DFT results

## non-crystalline InGaZnO4 formed by cooling at 270 kelvin per picosecond, O atom (neighbours Zn at 1.89 Å (which has 4 O), Zn at 1.95 Å (5 O), In at 2.02 Å (5 O); 3.09 Å from the defect) at an O vacancy (charge +2; the missing O was bonded to 1 In, 1 Ga and 2 Zn; nearest metals In at 2.4 Å, Zn at 2.4 Å, Ga at 2.6 Å, Zn at 3.0 Å and Zn at 3.2 Å), 1 eV broadening, energies calibrated against the measured ZnO peak
r²SCAN with a full core hole results
remark: not checked against measurements; a learned potential made the glass
O K-edge XANES peak height (absolute cross section, peak 1 of 3): 0.82 Mb
absolute height of the 2nd of 3 peaks in the oxygen K-edge absorption spectrum: 0.61 Mb
O K-edge NEXAFS cross section at the 3rd of 3 maxima: 0.70 Mb